| crystal | space group | case | theory | result |
|---|---|---|---|---|
| Al<sub>2</sub>InBAs<sub>4</sub> | P3m1 | on the lattice of InAl2BP4 | HSE06 | calculated direct gap E<sub>g</sub>,dir 0.217 eV |
| Zn<sub>5</sub>MgSSe<sub>5</sub> | Cm | - | r²SCAN | harmonic average of the effective mass of holes over crystal directions 0.454 m₀ |